DFT results

Q: What does r2SCAN meta-GGA give for copper metavanadate (I4$_{1}$22)?
A: The net moment is 0.11 μB/atom.

Task: estimate the r2SCAN+rVV10 result for Cs3RbBr4 (Im-3m).
Answer: net moment 0.00 μB/atom

Q: What does r2SCAN+U give for Na$_{5}$Mn$_{3}$O$_{8}$ (C2) (remark: the magnetic order is undecided)?
A: The net moment is 0.00 μB/atom.

Q: What does r2SCAN+U give for Fe$_{5}$Ti$_{2}$O$_{10}$ (P1)?
A: The net moment is 0.00 μB/atom.